Relaxed structures from a DFT study of CO on S's site in free-standing monolayer 1T-HfS2

They can include metastable forms and reference structures, such as a clean host or a free molecule. Learned potentials proposed many of the starting structures, and made any amorphous part.

A slab (CHf36OS71, charge +1, net moment 1 μB), relaxed in r2SCAN+rVV10:
109
Lattice="21.7999 0 0 -10.8999 18.8793 0 0 0 19" pbc="T T F"
S 19.899 0.9 7.943
S -0.153 4.347 8.018
S 16.332 7.342 8.04
S 10.897 16.697 8.013
S 12.693 1.045 8.146
S 16.327 1.014 8.102
S 1.83 1.115 8.07
S 18.257 4.08 8.12
S 14.54 4.172 8.128
S 12.734 7.31 8.14
S -1.723 7.384 8.088
S 1.921 7.452 8.089
S -3.632 10.509 8.099
S 0.039 10.53 8.127
S 3.677 10.522 8.131
S 7.288 10.472 8.141
S 10.916 10.45 8.124
S 14.549 10.465 8.117
S -5.45 13.646 8.116
S 5.459 13.616 8.118
S 9.091 13.583 8.097
S 12.728 13.592 8.087
S -1.821 13.668 8.125
S 1.828 13.655 8.134
S 7.243 16.701 8.065
S -7.267 16.797 8.1
S -0.019 16.803 8.148
S 3.62 16.772 8.129
S 5.426 1.087 8.169
S 9.05 1.057 8.178
S 3.481 4.172 8.243
S 7.21 4.178 8.188
S 10.884 4.176 8.168
S 9.097 7.319 8.153
S 5.484 7.353 8.15
S -3.647 16.817 8.153
Hf 18.136 6.306 9.327
Hf -10.872 18.837 9.406
Hf 3.571 0.039 9.533
Hf 16.354 3.118 9.511
Hf 0.189 6.611 9.546
Hf -1.826 9.517 9.516
Hf -7.264 12.583 9.545
Hf -3.643 12.625 9.55
Hf -0.006 12.634 9.549
Hf 10.914 12.56 9.543
Hf 9.106 15.685 9.51
Hf 12.717 15.711 9.485
Hf 7.217 18.735 9.489
Hf 7.219 0.021 9.626
Hf 10.869 0.01 9.602
Hf 19.979 2.732 9.556
Hf 9.041 3.142 9.612
Hf 12.704 3.128 9.587
Hf 5.343 3.152 9.625
Hf 3.682 6.282 9.578
Hf 7.274 6.281 9.592
Hf 10.899 6.276 9.59
Hf 14.532 6.267 9.572
Hf 5.488 9.44 9.605
Hf 9.103 9.424 9.58
Hf 12.73 9.422 9.564
Hf -5.442 9.45 9.555
Hf 1.905 9.572 9.592
Hf 3.661 12.623 9.578
Hf 7.29 12.566 9.572
Hf 5.436 15.692 9.556
Hf -5.473 15.76 9.559
Hf -1.84 15.763 9.583
Hf 1.796 15.752 9.568
Hf 3.608 18.868 9.559
Hf 1.498 3.155 9.735
C -0.388 4.415 9.79
O -0.083 1.82 10.249
S -1.657 5.148 10.804
S 16.472 5.242 10.916
S -3.589 8.305 10.904
S -9.151 17.819 10.927
S 9.107 17.811 10.899
S 18.181 1.984 11
S 3.46 2.102 11.034
S 10.896 2.103 11.037
S 14.57 2.091 10.993
S 9.091 5.246 11.039
S 12.757 5.233 11.018
S 5.448 5.258 11.046
S 3.652 8.435 11.015
S 7.289 8.39 11.03
S 10.927 8.381 11.015
S 14.576 8.367 10.988
S 0.018 8.508 11.034
S -5.436 11.52 10.984
S 9.108 11.53 11.004
S 12.734 11.523 10.988
S -1.82 11.554 10.986
S 1.822 11.598 11.026
S 5.467 11.557 11.015
S -7.291 14.679 10.969
S -3.656 14.689 11.003
S -0.011 14.701 11.01
S 3.631 14.697 11.015
S 7.285 14.68 10.976
S 10.911 14.671 10.955
S -5.517 17.839 11.005
S -1.84 17.838 11.039
S 1.813 17.835 11.018
S 5.449 17.802 10.985
S 7.21 2.114 11.052
S 1.88 5.374 11.057

A slab (CHf36OS71, charge +1, net moment 1 μB), relaxed in HSE06:
109
Lattice="21.8967 0 0 -10.9484 18.9631 0 0 0 19" pbc="T T F"
S 3.768 4.299 7.321
S 10.943 16.71 7.321
S 1.799 1.073 7.368
S 5.497 1.075 7.437
S 20.078 1.104 7.449
S -0.038 4.208 7.428
S 1.852 7.394 7.449
S -7.3 16.834 7.439
S 9.137 1.069 7.485
S 12.781 1.068 7.495
S 16.425 1.069 7.466
S 7.323 4.231 7.488
S 10.962 4.227 7.514
S 14.602 4.224 7.517
S 18.233 4.234 7.481
S -1.836 7.382 7.462
S 5.508 7.39 7.487
S 9.145 7.379 7.525
S 12.785 7.375 7.534
S 16.422 7.379 7.517
S -3.654 10.534 7.496
S -0.001 10.544 7.469
S 3.673 10.54 7.48
S 7.323 10.529 7.505
S 10.961 10.525 7.527
S 14.6 10.527 7.517
S -5.475 13.686 7.487
S -1.824 13.7 7.481
S 1.829 13.702 7.477
S 5.49 13.686 7.483
S 9.134 13.669 7.491
S 12.778 13.673 7.491
S 7.305 16.837 7.458
S -3.641 16.859 7.462
S 0.004 16.865 7.481
S 3.65 16.865 7.471
Hf 1.998 3.29 8.565
Hf 10.937 18.742 8.565
Hf 3.649 0.008 8.815
Hf 0.01 6.338 8.85
Hf 10.959 0.003 8.921
Hf 14.606 0.009 8.914
Hf 5.545 3.158 8.907
Hf 9.161 3.165 8.93
Hf 12.798 3.162 8.948
Hf 16.441 3.168 8.932
Hf 20.047 3.191 8.913
Hf -3.643 6.319 8.931
Hf 7.323 6.33 8.948
Hf 3.683 6.393 8.907
Hf -1.82 9.483 8.912
Hf 1.82 9.504 8.884
Hf 5.493 9.501 8.928
Hf -7.277 12.617 8.933
Hf -3.639 12.644 8.921
Hf 0.002 12.65 8.91
Hf 7.296 12.624 8.93
Hf 3.648 12.651 8.905
Hf -9.075 15.747 8.91
Hf 9.083 15.743 8.915
Hf -5.456 15.808 8.886
Hf -1.814 15.805 8.913
Hf 1.827 15.81 8.911
Hf 5.46 15.808 8.887
Hf -3.639 18.958 8.886
Hf 7.298 18.96 8.864
Hf 10.966 6.322 8.967
Hf 14.609 6.321 8.966
Hf -5.457 9.473 8.951
Hf 9.143 9.476 8.966
Hf 12.787 9.475 8.969
Hf 10.959 12.624 8.953
S 3.546 2.156 10.197
S 1.844 5.173 10.224
S 9.228 17.948 10.228
S -9.209 17.98 10.199
S 7.283 2.101 10.345
S 18.258 2.067 10.338
S -1.773 5.292 10.336
S 5.462 5.259 10.332
S 0.022 8.411 10.318
S 3.643 8.431 10.346
S -1.813 11.59 10.346
S 1.83 11.588 10.337
S -7.292 14.774 10.348
S -3.654 14.767 10.339
S 0.004 14.755 10.345
S 3.659 14.756 10.338
S 10.958 14.772 10.336
S -5.516 17.941 10.294
S -1.836 17.918 10.339
S 1.837 17.911 10.347
S 5.506 17.911 10.324
S 10.949 2.101 10.369
S 14.615 2.097 10.366
S 9.126 5.259 10.381
S 12.786 5.261 10.394
S 16.45 5.261 10.381
S -3.624 8.43 10.367
S 7.295 8.431 10.379
S 10.957 8.429 10.402
S 14.617 8.43 10.395
S -5.461 11.601 10.371
S 5.472 11.596 10.361
S 9.125 11.598 10.381
S 12.788 11.6 10.385
S 7.299 14.762 10.351
C -0.552 2.449 10.665
O -0.111 2.185 11.679

A slab (CHf36OS71), relaxed in HSE06:
109
Lattice="21.8967 0 0 -10.9484 18.9631 0 0 0 19" pbc="T T F"
S 19.983 0.905 7.915
S -0.192 4.318 7.981
S 16.404 7.377 8.005
S 7.266 16.779 8.033
S 10.946 16.785 7.981
S 12.739 1.041 8.12
S 16.379 1.016 8.063
S 1.843 1.145 8.054
S 18.294 4.105 8.058
S 10.925 4.191 8.127
S 14.59 4.186 8.088
S 12.788 7.348 8.09
S -1.722 7.407 8.081
S 5.511 7.393 8.119
S 9.14 7.358 8.104
S 1.933 7.471 8.096
S 7.317 10.528 8.099
S 10.965 10.507 8.077
S 14.619 10.519 8.079
S -3.632 10.551 8.091
S 0.034 10.57 8.118
S 3.681 10.567 8.115
S -5.467 13.711 8.098
S -1.826 13.723 8.119
S 1.823 13.711 8.122
S 5.472 13.679 8.09
S 9.128 13.655 8.056
S 12.787 13.665 8.052
S 3.622 16.843 8.104
S -7.296 16.884 8.081
S -3.663 16.891 8.14
S -0.025 16.871 8.136
S 5.449 1.095 8.154
S 9.084 1.055 8.157
S 3.492 4.199 8.231
S 7.239 4.193 8.154
Hf 18.231 6.314 9.287
Hf 0.01 0.005 9.364
Hf 12.765 15.802 9.449
Hf 7.26 18.856 9.444
Hf 3.57 0.061 9.516
Hf 20.091 2.827 9.51
Hf 12.761 3.142 9.546
Hf 16.435 3.128 9.478
Hf 7.301 6.313 9.544
Hf 10.947 6.307 9.535
Hf 14.601 6.292 9.517
Hf -5.454 9.485 9.515
Hf -1.808 9.506 9.518
Hf 9.142 9.472 9.528
Hf 12.791 9.467 9.511
Hf -7.295 12.644 9.507
Hf 7.316 12.631 9.526
Hf 10.961 12.627 9.495
Hf -3.651 12.662 9.533
Hf -0.006 12.67 9.55
Hf -5.502 15.832 9.54
Hf 5.461 15.772 9.523
Hf 9.141 15.776 9.464
Hf 3.625 18.949 9.534
Hf 7.243 0.024 9.61
Hf 10.913 0.008 9.579
Hf 5.355 3.176 9.605
Hf 9.078 3.159 9.576
Hf 3.689 6.32 9.565
Hf 0.198 6.513 9.562
Hf 5.504 9.487 9.563
Hf 1.887 9.57 9.576
Hf 3.667 12.666 9.551
Hf -1.852 15.825 9.572
Hf 1.804 15.813 9.554
Hf 1.475 3.23 9.725
C -0.411 4.46 9.8
O -0.088 1.855 10.208
S -1.743 5.165 10.798
S 18.241 1.994 10.94
S 16.522 5.266 10.871
S -3.624 8.332 10.875
S 14.631 8.404 10.936
S -5.471 11.567 10.95
S 12.784 11.576 10.937
S -7.334 14.745 10.934
S 7.32 14.749 10.933
S 10.953 14.743 10.908
S -9.206 17.908 10.89
S 5.47 17.881 10.943
S 9.143 17.898 10.859
S 3.477 2.122 11.009
S 7.246 2.129 11.023
S 10.939 2.118 10.999
S 14.619 2.102 10.954
S 5.506 5.287 11.012
S 9.138 5.277 10.989
S 12.806 5.262 10.965
S 7.33 8.434 10.98
S 10.975 8.422 10.958
S 0.024 8.523 11.017
S 3.685 8.485 10.996
S -1.833 11.596 10.97
S 1.835 11.642 11.003
S 5.499 11.611 10.978
S 9.15 11.586 10.951
S -3.679 14.752 10.981
S -0.014 14.763 10.995
S 3.65 14.76 10.983
S -5.547 17.921 10.982
S -1.851 17.919 11.017
S 1.816 17.914 10.991
S 1.966 5.405 11.085

A slab (CHf36OS71, net moment 2 μB), relaxed in HSE06:
109
Lattice="21.8967 0 0 -10.9484 18.9631 0 0 0 19" pbc="T T F"
S 16.408 1.045 7.831
S 20.054 1.009 7.771
S 18.24 4.235 7.825
S 10.939 16.821 7.845
S 5.46 1.059 7.922
S 9.113 1.055 7.892
S 12.762 1.053 7.865
S 0.084 4.229 7.892
S 7.295 4.222 7.91
S 10.945 4.22 7.883
S 14.593 4.219 7.858
S -1.808 7.377 7.887
S 1.843 7.375 7.923
S 5.467 7.371 7.927
S 9.119 7.379 7.906
S 12.771 7.383 7.886
S 16.428 7.383 7.88
S -3.648 10.538 7.896
S 0.004 10.533 7.903
S 3.651 10.528 7.911
S 7.297 10.531 7.909
S 10.947 10.539 7.906
S 14.596 10.543 7.898
S -5.48 13.703 7.905
S -1.829 13.696 7.898
S 1.821 13.688 7.892
S 5.472 13.679 7.89
S 9.124 13.69 7.9
S 12.768 13.71 7.91
S 3.639 16.846 7.866
S 7.297 16.823 7.862
S -7.308 16.876 7.928
S -3.658 16.864 7.903
S -0.01 16.854 7.886
S 1.83 1.115 7.976
S 3.611 4.205 7.985
Hf -1.776 3.101 9.203
Hf 10.91 18.883 9.176
Hf 7.298 0.011 9.342
Hf 10.946 0.005 9.315
Hf 14.589 0.006 9.289
Hf 9.127 3.163 9.325
Hf 12.783 3.163 9.302
Hf 16.447 3.16 9.264
Hf -3.627 6.285 9.302
Hf -0.01 6.317 9.335
Hf 10.956 6.318 9.322
Hf 14.61 6.317 9.3
Hf -5.464 9.465 9.325
Hf -1.828 9.477 9.332
Hf 1.82 9.478 9.346
Hf 9.128 9.478 9.342
Hf 12.778 9.478 9.331
Hf -7.293 12.631 9.334
Hf -3.651 12.642 9.332
Hf -0.004 12.639 9.33
Hf 3.642 12.639 9.331
Hf 7.292 12.631 9.333
Hf 10.948 12.639 9.342
Hf -5.472 15.813 9.336
Hf -1.827 15.805 9.329
Hf 1.817 15.802 9.313
Hf 5.457 15.8 9.297
Hf 9.094 15.782 9.332
Hf 7.277 18.959 9.256
Hf 3.645 0.019 9.384
Hf 5.473 3.167 9.359
Hf 3.653 6.328 9.378
Hf 7.304 6.321 9.351
Hf 5.472 9.48 9.352
Hf -9.107 15.79 9.36
Hf 1.807 3.188 9.48
C -0.218 2.205 10.459
S 10.963 2.108 10.745
S 14.616 2.107 10.715
S 18.269 2.09 10.675
S -1.824 5.216 10.717
S 16.432 5.245 10.725
S 12.787 5.263 10.742
S -3.649 8.411 10.749
S 3.648 14.758 10.749
S -9.205 17.94 10.74
S 1.832 17.915 10.738
S 5.479 17.916 10.714
S 9.134 17.946 10.705
S 3.722 2.1 10.822
S 7.324 2.109 10.775
S 1.809 5.315 10.832
S 5.49 5.276 10.798
S 9.139 5.266 10.766
S -0.008 8.43 10.771
S 3.65 8.445 10.796
S 7.305 8.433 10.78
S 10.956 8.424 10.765
S 14.603 8.416 10.753
S -5.476 11.587 10.763
S -1.828 11.589 10.764
S 1.821 11.597 10.77
S 5.472 11.598 10.774
S 9.121 11.593 10.772
S 12.775 11.588 10.768
S -7.303 14.754 10.777
S -3.65 14.751 10.765
S 0.001 14.754 10.757
S 7.285 14.76 10.757
S 10.933 14.758 10.766
S -5.469 17.907 10.786
S -1.817 17.912 10.76
O 0.738 2.211 11.229

A slab (CHf36OS71, charge -1, net moment 1 μB), relaxed in r2SCAN+rVV10:
109
Lattice="21.7999 0 0 -10.8999 18.8793 0 0 0 19" pbc="T T F"
S 9.073 13.625 7.95
S 10.9 16.764 7.908
S 1.897 1.116 7.984
S 19.904 1.119 7.986
S 5.446 7.322 8.042
S 9.08 7.316 8.031
S 12.721 7.316 8.032
S 16.356 7.321 8.044
S -3.623 10.481 8.016
S 0 10.482 8.033
S 3.623 10.481 8.015
S 7.261 10.475 7.992
S 10.901 10.467 7.976
S 14.54 10.475 7.993
S -5.435 13.641 7.993
S -1.811 13.644 8.022
S 1.811 13.644 8.022
S 5.436 13.641 7.991
S 12.727 13.626 7.95
S -7.241 16.801 7.98
S -3.622 16.8 8.038
S 0 16.797 8.048
S 3.622 16.8 8.037
S 7.242 16.801 7.979
S 5.467 1.071 8.07
S 9.084 1.053 8.075
S 12.716 1.053 8.075
S 16.334 1.071 8.07
S 3.574 4.145 8.146
S 7.249 4.177 8.082
S 10.901 4.177 8.071
S 14.553 4.177 8.083
S -1.799 7.32 8.07
S 1.798 7.32 8.069
S 18.229 4.144 8.15
S 0 4.166 8.162
Hf 0.001 0.117 9.326
Hf -5.445 9.433 9.447
Hf 5.445 9.433 9.446
Hf 9.081 9.443 9.428
Hf 12.719 9.444 9.428
Hf -7.274 12.598 9.41
Hf -3.637 12.583 9.445
Hf 3.638 12.583 9.444
Hf 7.274 12.598 9.408
Hf 10.899 12.601 9.376
Hf -5.459 15.734 9.447
Hf 5.46 15.733 9.445
Hf 9.108 15.774 9.365
Hf 12.691 15.772 9.364
Hf -7.298 18.874 9.446
Hf 7.297 18.875 9.447
Hf 7.253 0.002 9.509
Hf 10.9 0.002 9.508
Hf 14.548 0.002 9.508
Hf 5.414 3.145 9.532
Hf 9.073 3.144 9.516
Hf 12.725 3.144 9.517
Hf 16.382 3.147 9.534
Hf -3.612 6.266 9.498
Hf 3.615 6.264 9.495
Hf 7.256 6.29 9.486
Hf 10.9 6.292 9.48
Hf 14.544 6.291 9.489
Hf -1.817 9.428 9.479
Hf 1.818 9.428 9.478
Hf 0 12.582 9.46
Hf -1.82 15.734 9.474
Hf 1.821 15.734 9.473
Hf 0.002 6.268 9.558
Hf -1.74 3.073 9.694
Hf 1.736 3.072 9.69
C 0.001 1.821 10.512
S 9.095 11.552 10.842
S 12.705 11.552 10.842
S -7.294 14.685 10.838
S 7.294 14.684 10.837
S 10.9 14.691 10.811
S -9.115 17.816 10.83
S 9.113 17.815 10.829
S 5.458 5.256 10.948
S 9.085 5.257 10.931
S 12.715 5.257 10.932
S 16.342 5.255 10.95
S -3.648 8.418 10.909
S 0.001 8.428 10.936
S 3.649 8.417 10.907
S 7.275 8.41 10.891
S 10.9 8.411 10.882
S 14.526 8.41 10.892
S -5.465 11.548 10.867
S -1.823 11.549 10.895
S 1.824 11.549 10.895
S 5.465 11.548 10.866
S -3.645 14.677 10.89
S 0 14.678 10.904
S 3.646 14.677 10.889
S -5.467 17.808 10.902
S -1.817 17.816 10.933
S 1.818 17.816 10.932
S 5.467 17.808 10.901
S 3.635 2.039 10.997
S 18.166 2.038 10.999
S 7.267 2.09 10.957
S 10.9 2.095 10.951
S 14.533 2.089 10.958
S -1.854 5.324 11.001
S 1.855 5.325 10.999
O 0.002 2.987 11.092

A slab (CHf36OS71, charge -2), relaxed in r2SCAN+rVV10:
109
Lattice="21.7999 0 0 -10.8999 18.8793 0 0 0 19" pbc="T T F"
S 10.9 10.466 7.936
S 9.069 13.623 7.919
S 12.731 13.623 7.92
S 10.9 16.761 7.887
S 1.9 1.097 7.981
S 19.9 1.097 7.981
S 7.246 4.172 8.046
S 10.9 4.171 8.034
S 14.554 4.172 8.046
S -1.793 7.329 8.047
S 1.793 7.329 8.047
S 5.44 7.324 8.007
S 9.077 7.315 7.988
S 12.722 7.315 7.987
S 16.36 7.325 8.006
S -3.618 10.487 7.991
S 0.001 10.488 8.013
S 3.619 10.487 7.991
S 7.256 10.477 7.959
S 14.544 10.477 7.96
S -5.432 13.644 7.971
S -1.81 13.647 8.004
S 1.81 13.647 8.004
S 5.432 13.645 7.969
S -7.237 16.801 7.964
S -3.621 16.799 8.022
S 0 16.794 8.03
S 3.622 16.8 8.022
S 7.238 16.802 7.964
S 9.083 1.046 8.05
S 12.718 1.047 8.051
S 5.466 1.063 8.052
S 16.335 1.063 8.052
S 3.565 4.144 8.11
S 18.234 4.144 8.109
S 0 4.2 8.121
Hf 10.899 12.607 9.337
Hf 9.122 15.795 9.338
Hf 12.677 15.794 9.338
Hf 3.579 0.009 9.447
Hf 18.221 0.01 9.449
Hf 0 0.179 9.372
Hf 7.247 6.285 9.442
Hf 10.9 6.289 9.433
Hf 14.553 6.286 9.441
Hf -5.439 9.429 9.416
Hf 5.439 9.429 9.416
Hf 9.077 9.443 9.386
Hf 12.722 9.444 9.387
Hf -7.276 12.605 9.381
Hf -3.639 12.583 9.427
Hf 0 12.58 9.444
Hf 3.639 12.583 9.425
Hf 7.276 12.605 9.379
Hf -5.47 15.742 9.433
Hf 5.471 15.742 9.432
Hf 7.242 0.007 9.495
Hf 10.901 0.004 9.486
Hf 14.56 0.007 9.495
Hf 5.381 3.145 9.497
Hf 9.065 3.142 9.482
Hf 12.734 3.143 9.483
Hf 16.417 3.147 9.497
Hf -3.597 6.244 9.458
Hf 3.599 6.244 9.459
Hf -1.815 9.419 9.46
Hf 1.815 9.419 9.46
Hf -1.824 15.737 9.458
Hf 1.825 15.737 9.458
Hf 0.001 6.244 9.556
Hf -1.654 3.041 9.693
Hf 1.653 3.041 9.693
C -0.001 1.821 10.515
S 10.9 8.407 10.838
S -5.468 11.543 10.841
S 5.468 11.544 10.84
S 9.098 11.545 10.807
S 12.702 11.545 10.807
S -7.294 14.674 10.817
S 7.294 14.674 10.816
S 10.9 14.679 10.785
S -9.092 17.79 10.831
S 9.093 17.789 10.831
S 7.267 2.099 10.929
S 10.9 2.102 10.92
S 14.533 2.099 10.929
S 5.459 5.258 10.913
S 9.086 5.261 10.89
S 12.715 5.261 10.89
S 16.341 5.258 10.913
S -3.653 8.415 10.879
S 0 8.443 10.92
S 3.653 8.415 10.879
S 7.278 8.406 10.853
S 14.522 8.406 10.853
S -1.825 11.552 10.876
S 1.826 11.553 10.876
S -3.645 14.675 10.872
S 0 14.68 10.887
S 3.646 14.676 10.872
S -5.457 17.805 10.892
S -1.814 17.819 10.914
S 1.815 17.819 10.914
S 5.458 17.805 10.893
S 3.636 2.049 10.979
S 18.164 2.05 10.979
S -1.858 5.338 10.985
S 1.858 5.337 10.986
O -0.002 3.034 11.113

A slab (CHf36OS71), relaxed in r2SCAN+rVV10:
109
Lattice="21.7999 0 0 -10.8999 18.8793 0 0 0 19" pbc="T T F"
S 1.885 1.005 7.599
S 19.909 1.069 7.688
S 18.185 4.096 7.688
S 3.615 4.203 7.746
S -0.029 4.258 7.691
S -1.777 7.385 7.69
S 16.327 7.352 7.71
S -7.252 16.755 7.739
S 10.89 16.789 7.719
S 12.719 1.043 7.828
S 16.325 1.026 7.776
S 5.479 1.053 7.753
S 9.097 1.051 7.815
S 7.269 4.204 7.808
S 10.903 4.194 7.825
S 14.532 4.186 7.785
S 5.434 7.341 7.832
S 9.079 7.338 7.832
S 12.719 7.333 7.801
S 1.803 7.367 7.798
S -3.616 10.5 7.771
S 0.019 10.495 7.832
S 7.252 10.479 7.847
S 10.887 10.478 7.81
S 14.522 10.492 7.778
S -5.444 13.632 7.782
S -1.805 13.638 7.817
S 1.826 13.633 7.846
S 5.443 13.625 7.843
S 9.071 13.626 7.802
S 12.706 13.628 7.772
S -3.62 16.779 7.799
S 0.011 16.782 7.833
S 3.631 16.775 7.838
S 7.249 16.761 7.784
S 3.625 10.479 7.86
Hf -3.57 6.222 9.029
Hf -0.014 0.121 9.082
Hf 1.717 3.057 9.086
Hf -0.008 6.322 9.123
Hf -7.276 18.87 9.134
Hf 7.265 -0.001 9.232
Hf 18.19 0.014 9.163
Hf 5.418 3.133 9.187
Hf 16.394 3.151 9.167
Hf 3.626 6.259 9.225
Hf 14.562 6.291 9.204
Hf -5.426 9.412 9.186
Hf 12.73 9.442 9.228
Hf -1.839 9.45 9.239
Hf -7.267 12.584 9.215
Hf -3.646 12.59 9.233
Hf 10.904 12.595 9.226
Hf -5.459 15.732 9.221
Hf 9.103 15.761 9.195
Hf 12.698 15.758 9.167
Hf 10.907 0.003 9.267
Hf 14.549 0.005 9.271
Hf 9.081 3.142 9.252
Hf 12.736 3.142 9.255
Hf -1.732 3.159 9.287
Hf 7.265 6.283 9.263
Hf 10.911 6.289 9.259
Hf 5.444 9.435 9.295
Hf 9.087 9.438 9.269
Hf 1.807 9.457 9.304
Hf -0.005 12.592 9.263
Hf 3.639 12.592 9.287
Hf 7.273 12.593 9.272
Hf -1.818 15.736 9.254
Hf 1.821 15.738 9.281
Hf 5.459 15.742 9.271
O 0.061 2.056 9.804
C -1.938 5.314 10.184
S 3.545 2.088 10.574
S 18.204 2.096 10.639
S 1.752 5.137 10.609
S 16.471 5.253 10.592
S -3.637 8.338 10.584
S 14.561 8.379 10.644
S -5.457 11.523 10.642
S -7.292 14.703 10.632
S 10.911 14.713 10.639
S -5.485 17.843 10.629
S -9.129 17.897 10.561
S 9.147 17.901 10.591
S 7.229 2.102 10.659
S 10.902 2.107 10.694
S 14.575 2.119 10.667
S 5.411 5.214 10.665
S 9.083 5.24 10.694
S 12.76 5.254 10.674
S -0.033 8.329 10.662
S 3.613 8.343 10.699
S 7.267 8.375 10.709
S 10.918 8.391 10.687
S -1.833 11.524 10.68
S 1.804 11.537 10.725
S 5.456 11.535 10.721
S 9.1 11.545 10.692
S 12.723 11.541 10.661
S -3.65 14.682 10.671
S -0.01 14.684 10.704
S 3.642 14.688 10.717
S 7.302 14.708 10.679
S -1.831 17.836 10.687
S 1.821 17.838 10.709
S 5.488 17.848 10.674
S -1.19 4.545 11.401

A slab (CHf36OS71), relaxed in HSE06:
109
Lattice="21.8967 0 0 -10.9484 18.9631 0 0 0 19" pbc="T T F"
S 1.896 1.011 7.607
S 19.99 1.076 7.699
S 18.262 4.107 7.689
S -0.038 4.289 7.71
S -1.779 7.401 7.72
S 16.391 7.384 7.715
S -7.285 16.832 7.748
S 10.937 16.865 7.724
S 12.773 1.044 7.834
S 16.394 1.026 7.782
S 5.502 1.054 7.762
S 9.135 1.053 7.823
S 3.632 4.221 7.754
S 7.302 4.222 7.813
S 10.949 4.211 7.831
S 14.592 4.202 7.787
S 1.828 7.407 7.801
S 5.464 7.377 7.839
S 9.12 7.371 7.838
S 12.769 7.365 7.805
S -3.627 10.542 7.78
S 0.021 10.537 7.847
S 10.934 10.526 7.816
S 14.584 10.541 7.783
S -5.468 13.691 7.79
S -1.813 13.696 7.826
S 9.11 13.688 7.809
S 12.762 13.69 7.779
S 3.645 16.846 7.847
S 7.279 16.835 7.792
S -3.636 16.852 7.81
S 0.009 16.853 7.843
S 3.643 10.527 7.872
S 7.285 10.527 7.857
S 1.834 13.692 7.858
S 5.467 13.685 7.853
Hf -3.591 6.235 9.033
Hf -0.015 0.127 9.082
Hf 1.717 3.069 9.092
Hf 0.041 6.368 9.122
Hf -7.308 18.953 9.145
Hf 7.297 -0.002 9.238
Hf 18.268 0.013 9.17
Hf 5.441 3.146 9.187
Hf 16.46 3.16 9.166
Hf 3.661 6.285 9.229
Hf 14.628 6.318 9.201
Hf -5.452 9.447 9.185
Hf 12.786 9.482 9.227
Hf -3.665 12.642 9.239
Hf 14.596 12.638 9.218
Hf 10.953 12.652 9.229
Hf -5.484 15.8 9.226
Hf 9.144 15.833 9.197
Hf 12.753 15.829 9.17
Hf 10.953 0.001 9.271
Hf 14.61 0.002 9.274
Hf -1.748 3.175 9.295
Hf 9.12 3.154 9.255
Hf 12.789 3.155 9.255
Hf 7.305 6.311 9.264
Hf 10.962 6.316 9.262
Hf -1.85 9.486 9.251
Hf 1.824 9.511 9.316
Hf 5.473 9.479 9.304
Hf 9.13 9.481 9.273
Hf -0.008 12.647 9.268
Hf 3.659 12.653 9.296
Hf 7.308 12.651 9.278
Hf -1.828 15.804 9.261
Hf 1.827 15.806 9.287
Hf 5.484 15.813 9.278
O 0.06 2.062 9.791
C -1.997 5.312 10.219
S 3.559 2.1 10.575
S 18.276 2.104 10.643
S 1.765 5.168 10.606
S 16.535 5.268 10.589
S -3.66 8.375 10.583
S 14.623 8.414 10.64
S -5.484 11.572 10.64
S -7.327 14.768 10.632
S 10.958 14.779 10.638
S -5.509 17.92 10.633
S -9.173 17.977 10.561
S 9.186 17.981 10.59
S 7.26 2.111 10.658
S 10.95 2.115 10.693
S 14.635 2.127 10.665
S 5.441 5.234 10.667
S 9.123 5.262 10.694
S 12.814 5.275 10.671
S -0.026 8.365 10.667
S 3.635 8.379 10.702
S 7.303 8.411 10.71
S 10.968 8.427 10.686
S -1.842 11.574 10.684
S 1.813 11.59 10.732
S 5.482 11.588 10.725
S 9.142 11.597 10.693
S 12.778 11.591 10.66
S -3.667 14.744 10.673
S -0.011 14.747 10.707
S 3.657 14.753 10.721
S 7.335 14.775 10.68
S -1.84 17.914 10.689
S 1.827 17.916 10.71
S 5.508 17.927 10.676
S -1.181 4.568 11.393
